{"formula": "Sr3Ca4Zn", "sg": "P4/mmm", "case": "(110) surface, 11.0 Å film", "xc": "PET-MAD-S 1.6 (machine-learned potential)", "γ_surf [J/m²]": 0.45}
{"formula": "Au2Bi2Sn", "sg": "P2_1/m, No. 11", "case": "(010) surface plane, 8.6 Å slab", "xc": "r²SCAN", "γ_surf [J/m²]": 0.38}
{"formula": "Rh3Sn4", "sg": "C2/m", "case": "(100) surface, 18.8 Å film", "xc": "SCAN+rVV10", "remark": "doubtful: it includes the strain energy of another functional's geometry", "γ_surf [J/m²]": 1.73}
{"formula": "NbNiSn", "sg": "F-43m, No. 216", "case": "(110) surface plane, 12.6 Å slab", "xc": "LDA", "γ_surf [J/m²]": 1.79}
{"formula": "AlCuRh2", "sg": "Fm-3m, No. 225", "case": "(110) surface plane, 10.4 Å slab", "xc": "HSE", "remark": "doubtful: it includes the strain energy of another functional's geometry", "γ_surf [J/m²]": 2.03}
{"formula": "cesium selenide (Cs2Se)", "sg": "Fdd2, No. 43", "case": "(010) surface plane, 9.6 Å slab", "xc": "HISS", "remark": "doubtful: it includes the strain energy of another functional's geometry", "γ_surf [J/m²]": 0.06}
{"formula": "Hf2CrN3", "sg": "Immm", "case": "(001) surface, 9.2 Å film", "xc": "HSE", "remark": "doubtful: it includes the strain energy of another functional's geometry", "γ_surf [J/m²]": 2.86}
{"formula": "AsInSeZn", "sg": "R3m, No. 160", "case": "(11-20) surface plane, 4.2 Å slab", "xc": "PET-MAD-S 1.6+D3(BJ) (machine-learned potential)", "γ_surf [J/m²]": 0.52}
{"formula": "CaGa2La2Ni4", "sg": "C2/m, No. 12", "case": "(001) surface plane, 8.0 Å slab", "xc": "LDA", "remark": "doubtful: it includes the strain energy of another functional's geometry", "γ_surf [J/m²]": 1.22}
{"formula": "Ag2Ca4GaZn", "sg": "R-3m, No. 166", "case": "(11-20) surface plane, 7.7 Å slab", "xc": "MACE-MPA-0 (machine-learned potential)", "γ_surf [J/m²]": 0.58}
{"formula": "CaNi2Sb2Zr", "sg": "R3m, No. 160", "case": "(11-20) surface plane, 8.7 Å slab", "xc": "r2SCAN+rVV10", "remark": "doubtful: it includes the strain energy of another functional's geometry", "γ_surf [J/m²]": 1.51}
{"formula": "B2IrLaRu", "sg": "I-4m2, No. 119", "case": "(100) surface plane, 7.8 Å slab", "xc": "SG4", "γ_surf [J/m²]": 2.43}
{"formula": "SZn2Zr4", "sg": "C2/m, No. 12", "case": "(100) surface plane, 4.4 Å slab", "xc": "vdW-DF3-opt2", "remark": "doubtful: it includes the strain energy of another functional's geometry", "γ_surf [J/m²]": 1.90}
{"formula": "AgSbSe3", "sg": "C2/m, No. 12", "case": "(100) surface plane, 20.4 Å slab", "xc": "MS1", "remark": "doubtful: it includes the strain energy of another functional's geometry", "γ_surf [J/m²]": 0.20}
{"formula": "ordered Sc0.6Ga0.4N", "sg": "Immm, No. 71", "case": "(001) surface plane, 7.7 Å slab", "xc": "PET-OMAD-S (machine-learned potential)", "γ_surf [J/m²]": 2.63}
{"formula": "CuF6Ni", "sg": "R-3, No. 148", "case": "(11-20) surface plane, 4.9 Å slab", "xc": "PET-OMat-S (machine-learned potential)", "γ_surf [J/m²]": 0.47}